formula & space group & method & remark & relative energy E$_{rel}$ (reference: I4/mmm ordering) [meV per atom] \\
\hline
Sr6ZnAl & Pmmm & PBEsol & doubtful & -1.418 \\